| formula | symmetry | lab value | method | formation energy [eV per atom] |
|---|---|---|---|---|
| β-uranium disilicide | P6/mmm, hexagonal | USi2 (tetragonal, I41/amd): formation enthalpy -129.7 kJ/mol (298 K) | r²SCAN | -0.42 |